First-principles data

When TiTa2 (P-3m1) is calculated with PET-OMat-S (machine-learned potential) (remark: without LO-TO splitting), the highest optical phonon frequency at Γ is 139 cm-1.
We ran DFT (LDA) on ZnSiN2 (zinc silicon nitride) (R3m) (remark: without LO-TO splitting) and found that its highest optical phonon frequency at Γ is 1023 cm-1.
When CaClPSr (P4/mmm) is calculated with PET-MAD-S 1.6 (machine-learned potential) (remark: without LO-TO splitting), the highest optical phonon frequency at Γ is 257 cm-1.
When Ba3NbO9SnZr (Amm2) is calculated with MACE-MPA-0 (machine-learned potential) (remark: without LO-TO splitting), the highest optical phonon frequency at Γ is 610 cm-1.